trigonal Al1 Co1 Mo1 in P31m by MACE-MPA-0 (machine-learned potential) (remark: without LO-TO splitting) -> highest phonon wavenumber at q = 0 (without LO–TO splitting) 404 cm^-1
VMoSe2Te2 in P3m1 by PBE+D3(BJ) -> mean atomic volume 21.6 Å^3/atom
hexagonal Cu1 Li1 Si1 in P-62m by SevenNet-0 (machine-learned potential) -> bulk modulus 82 GPa
hexagonal Al1 B1 P2 in P-6m2 by rev-vdW-DF2 -> DOS near EF (about ±0.4 eV) 0.291 states/eV per atom
Se4 Sn1 Zr1, sheet, biaxial in-plane strain ε = -1.2% by DFT (PBEsol) -> WF 5.75 eV
orthorhombic Hf1 O8 Ti2 V1 in Cmmm, -0.8% isotropic strain within the (010) plane by DFT-LDA -> largest atomic spin magnetic moment 0.795 μ_B, E_strained − E_unstrained 3.020 meV/atom, ⟨σ∥⟩ (tension positive) -5.506 GPa
monoclinic C1 Mo1 N1 Nb1 in C2, -2% isotropic strain within the (001) plane by DFT (PBEsol) -> unit-cell edge length a 6.236 Å, b-axis length 4.953 Å, unit-cell parameter c 5.883 Å, ρ_calc 8.773 g/cm3, mean distance to the closest neighbouring atom 2.151 Å, min. C–1NN distance 2.153 Å
orthorhombic Co1 Fe3 in Cmmm by DFT-LDA -> DOS near EF (about ±0.2 eV) 0.855 states/eV per atom, average electron speed at the Fermi level 3.183 10⁵ m/s, spin polarisation near the Fermi level -16.45 %, largest atomic spin magnetic moment 2.492 μ_B
trigonal Al1 Ga2 N6 Sc3 in P3m1, +3% isotropic strain within the (0001) plane by DFT (PBE) -> mean atomic volume 13.3 Å^3/atom
Ta4VC5 in R-3m by PET-OMat-S (machine-learned potential) -> bulk modulus 308 GPa
In10SbP3As6 in P1 by DFT (PBEsol) -> maximum first-shell bond length around indium 2.777 Å
trigonal Co1 Ni2 Si6 in P-3m1, -3% isotropic strain within the (0001) plane by DFT (PBEsol) -> strain perpendicular to the (0001) plane 1.819 %
orthorhombic Al1 Bi1 Ga1 Sb1 in Pmm2 by PET-MAD-S 1.6 (machine-learned potential) -> bulk modulus 47 GPa
orthorhombic Co2 Fe1 Sn3 in Cmmm, -0.5% axial strain in the [100] direction by DFT (PBEsol) -> maximum first-shell bond length around iron 2.613 Å, mean lateral strain ε_lat 0.130 %
Hf4CN3 in I4/mmm by LAK -> DOS near EF (about ±0.2 eV) 0.238 states/eV per atom
rhombohedral Al1 B1 N1 P1 in R3m, +2% (0001) biaxial strain, out-of-plane dimension fixed by DFT (PBEsol) (remark: without LO-TO splitting) -> highest phonon wavenumber at q = 0 (without LO–TO splitting) 837 cm^-1